DFT results

| Formula | System | Theory | Remark | Thermochemical reaction threshold ΔE(0 K) [eV] |
|---|---|---|---|---|
| gas-phase ion-pair formation e⁻ + Cu(thd) → Cu⁺ + thd⁻ + e⁻ | thd: 2,2,6,6-tetramethyl-3,5-heptanedionato | r²SCAN-D4//ωB97X-D3(BJ) | not checked against measurements | 8.98 |